Simulation summary

wurtzite GaN alloyed with Be and Hf at 8.33% and 8.33% of the cation sites, respectively (cell and ions relaxed to zero stress, single Ga₄₀Be₄Hf₄N₄₈ SQS cell) was studied in r2SCAN+rVV10, where its mean BEC of Ga perpendicular to c equals 2.65 e, its average Born effective charge of Ga along the c axis equals 2.79 e, its mean BEC of Be perpendicular to c equals 1.87 e, its average Born effective charge of Be along the c axis equals 2.01 e, its mean BEC of Hf perpendicular to c equals 3.53 e and its average Born effective charge of Hf along the c axis equals 3.98 e.